DFT results

DFT (r2SCAN) gives LaAuRuO4 (P21/m) a volume of 14.7 Å³ per atom.
a learned potential, on a structure that the potential relaxed and DFT didn't gives La₂PtSe (R3̄m) a volume by a learned potential, on a structure that it relaxed and DFT didn't of 27.79 Å³ per atom, a formation energy by a learned potential, on a structure that it relaxed and DFT didn't of -1.603 eV per atom and an energy above rivals by a learned potential, on a structure that it relaxed and DFT didn't of 74 meV per atom.
DFT (r2SCAN) gives MnTa₃V₈N₆ (Cm) a net moment of 0.00 μB per atom.
r2SCAN+rVV10 gives ordered KTe₀.₅Se₁.₅ (P2₁/c) a net moment of 0.00 μB per atom.
r2SCAN+rVV10 gives Y₂MnBBi (Cmce) a computed band gap of 0.00 eV.
DFT (r2SCAN) gives PtGa₂ (Pnma) a net moment of 0.00 μB per atom.
DFT (r2SCAN) gives Co₅Pd₃ (P4/mmm) (remark: the magnetic order is undecided) a largest atomic moment of 2.14 μB, a magnetisation of 1.24 T and a lead of parallel spins over the best other order of 4 meV per magnetic atom.
r2SCAN+rVV10 predicts that AuRe₃Se₄ (P1̄) has a computed band gap of 0.13 eV.
r2SCAN+rVV10 gives IrSbTe₄ (P1) a density of 8.03 g/cm³, an energy above competing phases of 61 meV/atom, a cohesive energy of 3.59 eV/atom and a states at Fermi level of 0.12 per eV per atom.
DFT (r2SCAN) predicts that NiAlGe₂ (P3̄m1) has a volume of 17.3 Å³ per atom.
r2SCAN+U gives Mg₂VO₃ (Ibam) a volume of 9.6 Å³ per atom.
r2SCAN+rVV10 predicts that Si₃P₄ (Pnma) has an energy of formation of -0.16 eV per atom.
DFT (r2SCAN) gives Mg₃FeInN₄ (Pbcn) a computed least direct gap of 1.34 eV.
r2SCAN+D4 predicts that CdSb₄Se₄ (P3̄m1) has a net moment of 0.00 μB per atom.
r2SCAN+U+rVV10 predicts that CoSnF₇ (P1̄) has a volume of 12.4 Å³ per atom.
DFT (r2SCAN) predicts that CaZrO (R3m) has a volume of 17.2 Å³ per atom.
DFT (r2SCAN) gives Hf2TaC3 (P63/mmc) an energy of formation of -0.93 eV per atom.
r2SCAN+rVV10 predicts that HfFe3Ag2As4 (P21/m) has a volume of 17.2 Å³ per atom.
DFT (r2SCAN) gives Mn₂Ir (Cmcm) an energy of formation of -0.41 eV per atom.
r2SCAN+rVV10 gives ZrAu2AsP (P21/m) an energy of formation of -0.59 eV per atom.
DFT (r2SCAN) gives NiAl₂ZrN₄ (R3m) a volume of 10.8 Å³ per atom.
r2SCAN+U predicts that Na2FeMoO4 (P2/m) has a largest atomic moment of 4.00 μB, a magnetisation of 0.00 T and a lead of parallel spins over the best other order of -98 meV per magnetic atom.
DFT (r2SCAN) gives Rh4O3 (P42/nmc) a density of 9.12 g/cm³, an energy above competing phases of 209 meV/atom, a cohesive energy of 4.76 eV/atom and a states at Fermi level of 0.87 per eV per atom.
G0W0@r2SCAN, before the exciton gives Na2NbSbO6 (R3) a computed band gap by G0W0, before the exciton of 5.22 eV.